Simulation summary

* bare (110) face of molybdenum, dicarbonyl(methylcyclopentadienyl)(nitrosyl)molybdenum adsorbed on a full inhibitor layer of (dimethylamino)trimethylsilane (bound by SiMe3(NMe2) → SiC5H14N* + ½ H2; 2.0 per nm²), supercell area of 1.54 nm²: r²SCAN+rVV10 (remark: it binds more strongly between the inhibitors) shortest distance from the molecule's C to an inhibitor's H 2.65 Å, height of the precursor Mo atom above the topmost heavy atom of the undisturbed layer 2.0 Å, total Bader charge of the adsorbed molecule -0.15 e
* Cu2O(100) with 5.6 bridging OH per nm² (a model of copper's native oxide), tricarbonyl(trimethylenemethane)ruthenium adsorbed on a full inhibitor layer of acetic acid (bound by AcOH + OH* → C2H3O2* + H2O; 5.6 per nm²), 1.43 nm² cell: r²SCAN+rVV10 shortest distance from the molecule's C to an inhibitor's H 2.69 Å, height of the precursor Ru atom above the topmost heavy atom of the undisturbed layer 3.0 Å, total Bader charge of the adsorbed molecule 0.00 e
* bare (110) face of tungsten, tricarbonyl(cycloheptatriene)molybdenum adsorbed on a full inhibitor layer of (dimethylamino)trimethylsilane (bound by SiMe3(NMe2) → SiC5H14N* + ½ H2; 2.0 per nm²), supercell area of 1.48 nm²: r²SCAN+rVV10 shortest distance from the molecule's C to an inhibitor's H 2.54 Å, height of the precursor Mo atom above the topmost heavy atom of the undisturbed layer 2.0 Å, total Bader charge of the adsorbed molecule -0.08 e
* amorphous Al2O3 film surface with an areal OH density of 7.2/nm², tricarbonyl(cycloheptatriene)molybdenum adsorbed on a full inhibitor layer of acetylacetone (enol) (bound by Hacac + OH* → C5H7O2* + H2O; 3.6 per nm²), supercell area of 1.11 nm²: r²SCAN+rVV10 (remark: one patch of a glass that a learned potential made; the slab has a lower form) shortest distance from the molecule's C to an inhibitor's H 2.63 Å, height of the precursor Mo atom above the topmost heavy atom of the undisturbed layer 2.6 Å, total Bader charge of the adsorbed molecule -0.02 e
* amorphous Ta2O5 with 4.7 OH per nm², tricarbonyl(trimethylenemethane)ruthenium adsorbed on a full inhibitor layer of aniline (bound by aniline + OH* → C6H6N* + H2O; 3.9 per nm²), 1.27 nm² cell: r²SCAN+rVV10 (remark: one patch of a glass that a learned potential made; the slab has a lower form) shortest distance from the molecule's C to an inhibitor's H 2.69 Å, height of the precursor Ru atom above the topmost heavy atom of the undisturbed layer 0.5 Å, total Bader charge of the adsorbed molecule -0.04 e
* amorphous SiO2 with 4.1 OH per nm², dimethylbis(methylcyclopentadienyl)hafnium adsorbed on a full inhibitor layer of bis(dimethylamino)dimethylsilane (bound by SiMe2(NMe2)2 + H* → SiC4H12N* + C2H7N; 2.1 per nm²), 1.45 nm² cell: r²SCAN+rVV10 (remark: one patch of a glass that a learned potential made; the slab has a lower form) shortest distance from the molecule's C to an inhibitor's H 2.47 Å, height of the precursor Hf atom above the topmost heavy atom of the undisturbed layer 1.7 Å, total Bader charge of the adsorbed molecule 0.00 e
* amorphous TiO2 film surface with an areal OH density of 4.1/nm², bis(ethylcyclopentadienyl)ruthenium adsorbed on a full inhibitor layer of 3-hexyne (bound by hexyne + H* → C6H11*; 2.7 per nm²), supercell area of 1.46 nm²: r²SCAN+rVV10 (remark: one patch of a glass that a learned potential made) shortest distance from the molecule's C to an inhibitor's H 2.59 Å, height of the precursor Ru atom above the topmost heavy atom of the undisturbed layer 1.7 Å, total Bader charge of the adsorbed molecule 0.00 e
* bare (0001) face of ruthenium, dicarbonyl(cyclopentadienyl)(ethyl)ruthenium adsorbed on a full inhibitor layer of butanethiol (bound by BuSH → C4H9S* + ½ H2; 5.7 per nm²), supercell area of 1.57 nm²: r²SCAN+rVV10 shortest distance from the molecule's C to an inhibitor's H 2.70 Å, height of the precursor Ru atom above the topmost heavy atom of the undisturbed layer 3.0 Å, total Bader charge of the adsorbed molecule 0.00 e